- LiY3 (P63/mmc): GGA-PBEsol (remark: doubtful: the cell and its end members may not have kept one structure) ΔH_mix from the P63/mmc end members Li and Y 188.8 meV atom⁻¹